Calculated properties

[revPBE+D3(BJ)] 4H-carborundum, initial space group P63mc, form 2 (remark: doubtful: it includes the strain energy of another functional's geometry): ΔE relative to R3m = -0.16 meV atom⁻¹